Computed values

rev-vdW-DF2 run on 4H-SiC(0001):OH (1 OH per top Si), band of the bend of OH bonded to Mo and Si (the lower in wavenumber of 2 such; one mode per cell) at the reacting site after the step O-H* + MoO2Cl2 → O-MoO2Cl* + HCl, 1.0 nm² cell (remark: an idealized termination; the product may have lower forms) finished: harmonic wavenumber = 1015 cm⁻¹